Calculated properties

Task: estimate the ωB97X-D3(BJ) result for gaseous NiMe2(cod)⁻ (doublet, anion of: (1,5-cyclooctadiene)dimethylnickel).
Answer: shortest Ni–C bond length (central atom to ligand) 1.996 Å, maximum Ni–C distance (central atom to ligand) 2.441 Å, ∠C–Ni–C 103 degrees, smallest C-Ni-cod angle 122 degrees and largest C-Ni-cod angle 123 degrees